First-principles data

Crystal, Symmetry, Case, Functional, Result
InPb₃Bi, "Cm, monoclinic", -, r2SCAN+rVV10, shear modulus 9 GPa; Young's modulus (Y) 24 GPa
RuOs, "Pmma, orthorhombic", -, DFT (r2SCAN), ρ(300 K) for 8 nm × 8 nm wire from r2SCAN 11.9 μΩ·cm
GaSiAsSe, "R3m, rhombohedral", -, vdW-DF3-opt2, theoretical minimum vertical gap of the isolated monolayer minus its band gap 0.41 eV; ionisation energy of a free-standing layer 5.94 eV; vacuum level difference across the freestanding monolayer 0.13 eV; theoretical band gap increase from bulk to freestanding monolayer 1.37 eV; net sheet magnetisation of a free-standing layer 0 μB per nm²
SrMg₂Mo₃O₁₂, "R3̄c, rhombohedral", temperature: 300, "Boltzmann equation in PET-MAD, on a structure that the potential relaxed and DFT didn't", "mean phonon thermal conductivity κ_ph at 300 K from the Peierls-Boltzmann equation with a learned interatomic potential 1.14 W m⁻¹ K⁻¹; largest principal value of the lattice thermal conductivity tensor at 300 K (machine learning interatomic potential, phonon BTE) 1.14 W m⁻¹ K⁻¹; smallest principal value of the MLIP-based BTE lattice thermal conductivity tensor at 300 K 1.14 W m⁻¹ K⁻¹; MLIP-based Boltzmann-transport lattice thermal conductivity anisotropy (highest/lowest direction) at 300 K 1.01; mean phonon thermal conductivity κ_ph at 300 K for isotopically pure material (Boltzmann transport, machine-learned force field) 1.15 W m⁻¹ K⁻¹; MLIP-predicted mean relative line width of the phonon modes at 300 K from the Peierls-Boltzmann equation 7.27 %"
Mg₂Mo₃O₈, "P6₃mc, hexagonal", -, DFT (r2SCAN), E_f -2.43 eV/atom
Ni₅SbTe₂, "I4/mmm, tetragonal", -, DFT (r2SCAN), intrinsic resistivity at 300 K 29.1 μΩ·cm
LiHf₃N₄, "Pm3̄m, cubic", spin-orbit: if heavy, "the Boltzmann equation for a metal (on r2SCAN's electron-phonon coupling, with PBEsol's spin-orbit correction)", "resistivity due to electron-phonon scattering at 300 K 17.61 μΩ·cm; electrical resistivity due to phonon scattering at 300 K in the direction of highest conductivity (r²SCAN plus any spin-orbit coupling correction) 17.61 μΩ·cm; resistivity anisotropy ρ_max/ρ_min (r2SCAN, with any spin-orbit correction) 1.00; r2SCAN electron mean free path at 300 K, including any spin-orbit correction 10.3 nm; Drude relaxation time at 300 K (r2SCAN, with any spin-orbit correction) 9.7 fs; r2SCAN resistivity of a square wire of width 8 nm at 300 K, including any spin-orbit correction 27.1 μΩ·cm"
ZnTcO₃, "R3c, rhombohedral", -, DFT (r2SCAN), maximum local moment m_max 1.59 Bohr magnetons; net magnetization 0.00 T; energetic preference for ferromagnetism over the lowest-lying alternative ordering -159 meV per magnetic atom
RbLi₆SbO₆, "R3̄m, rhombohedral", -, DFT (r2SCAN), magnetization M 0.00 Bohr magnetons per atom
KMgHF₂, "P6₃/mmc, hexagonal", -, r2SCAN+rVV10, E_f -2.52 eV/atom
PdAgAu₂(212) surface, "P4/mmm, tetragonal", -, DFT (r2SCAN), electron work function 4.83 eV
LiYH₄, "I4₁/a, tetragonal", -, DFT (r2SCAN), E_f -0.55 eV/atom
zinc orthovanadate(110) surface, "Cmce, orthorhombic", -, DFT (r2SCAN), specific surface energy 0.78 J/m^2
In₂SnO₅, "Cmcm, orthorhombic", -, DFT (r2SCAN), compression modulus 161 GPa
La2MnHfO6, P21/c, -, r2SCAN+U, shear modulus 65 GPa; Young's modulus (Y) 171 GPa
WC-type ZrSe, -, -, DFT (r2SCAN), E_f -1.55 eV/atom